Relaxed structures from a DFT study of atomic N adsorbed on AlN(0001), with OH on three in four of the top Al atoms and H2O on the rest

They can include metastable forms and reference structures, such as a clean host or a free molecule. Learned potentials proposed many of the starting structures, and made any amorphous part.

A slab (Al48H24N48O12), relaxed in r2SCAN+rVV10 with the first 57 atoms held:
132
Lattice="10.7517 0 0 -5.3759 9.3113 0 0 0 28" pbc="T T F"
H 1.787 0.009 5.001
H -0.886 1.552 5
H 1.787 3.095 5.001
H 7.163 3.113 5
H 4.49 4.656 5.001
H 1.786 6.216 5.001
H 7.163 6.199 5.001
H -0.886 7.76 5.001
H 1.787 9.302 5.001
N 7.169 0.002 6.023
N 4.48 1.552 6.023
N 9.854 1.552 6.022
N 1.793 3.105 6.023
N 7.169 3.102 6.023
N -0.896 4.656 6.023
N 4.478 4.656 6.023
N -3.583 6.209 6.023
N 1.793 6.206 6.023
N -0.898 7.76 6.023
N 4.48 7.759 6.023
N -3.583 9.31 6.023
Al 3.62 0.064 6.588
Al 0.896 1.552 6.617
Al 6.199 1.552 6.587
Al 3.621 3.04 6.587
Al -1.756 3.167 6.588
Al 0.823 4.655 6.587
Al 6.272 4.655 6.618
Al -1.755 6.144 6.587
Al 3.62 6.271 6.587
Al 0.896 7.76 6.617
Al 6.199 7.759 6.587
Al 3.621 9.248 6.588
N 3.584 0 8.482
N 8.96 0 8.482
N 0.896 1.552 8.482
N 6.272 1.552 8.482
N -1.792 3.104 8.482
N 3.584 3.104 8.482
N 0.896 4.656 8.482
N 6.272 4.656 8.482
N -1.792 6.207 8.482
N 3.584 6.207 8.482
N -4.48 7.759 8.482
N 0.896 7.759 8.482
Al 1.792 0 9.071
Al 7.168 0 9.071
Al -0.896 1.552 9.071
Al 4.48 1.552 9.071
Al 1.792 3.104 9.071
Al 7.168 3.104 9.071
Al -0.896 4.656 9.071
Al 4.48 4.656 9.071
Al -3.584 6.207 9.071
Al 1.792 6.207 9.071
Al -0.896 7.759 9.071
Al 4.48 7.759 9.071
N 1.781 0.011 10.945
N -0.898 1.554 10.948
N 7.163 3.106 10.948
N -3.576 6.199 10.942
N 4.484 7.754 10.95
N 4.48 1.556 10.957
N 1.798 3.105 10.961
N -0.886 4.647 10.953
N 4.482 4.653 10.954
N 1.784 6.212 10.959
N -0.897 7.764 10.954
N 1.79 9.306 10.958
Al 8.968 -0.001 11.548
Al -4.466 7.753 11.545
Al 3.57 0.011 11.556
Al 0.888 1.563 11.58
Al 6.272 1.557 11.568
Al 3.588 3.105 11.595
Al 8.954 3.106 11.572
Al 0.9 4.651 11.593
Al 6.274 4.656 11.573
Al -1.783 6.194 11.555
Al 3.58 6.201 11.557
Al 0.889 7.759 11.573
N 3.545 0.009 13.432
N 8.941 3.103 13.445
N 6.279 4.665 13.443
N -1.765 6.192 13.427
N 3.577 6.212 13.435
N -4.46 7.74 13.414
N 3.594 9.29 13.431
N 6.282 1.542 13.455
N 0.867 1.572 13.453
N 3.609 3.106 13.493
N 0.915 4.658 13.486
N 0.87 7.771 13.474
Al 1.747 0.009 14.048
Al 4.506 7.743 13.966
Al -0.936 7.765 13.986
Al 1.802 9.31 13.995
Al 4.482 1.526 14.075
Al 9.828 1.554 14.066
Al 1.802 3.093 14.116
Al 7.158 3.113 14.08
Al -0.889 4.631 14.083
Al 4.496 4.68 14.072
Al -3.555 6.201 14.053
Al 1.795 6.219 14.075
O 4.506 1.21 15.806
O 9.508 1.376 15.793
O 6.913 3.172 15.818
O -0.99 4.484 15.822
O 4.541 4.983 15.816
O -3.344 6.351 15.806
O 1.86 6.516 15.815
O 4.731 7.656 15.805
O -1.204 7.843 15.812
O 2.007 9.121 15.828
O -3.908 9.188 15.783
O 1.78 2.963 15.853
H -2.087 7.367 16.017
H 5.578 8.182 16.029
H 8.215 0.298 16.103
H 4.819 6.689 16.054
H 2.033 8.133 16.059
H -1.22 8.799 16.096
H 1.421 0.736 16.223
H 5.264 4.501 16.245
H -2.948 5.554 16.188
H 5.244 1.616 16.278
H -0.945 2.117 16.332
H 2.628 2.937 16.305
H -0.226 4.757 16.337
H 2.449 5.942 16.319
H 7.693 3.045 16.364
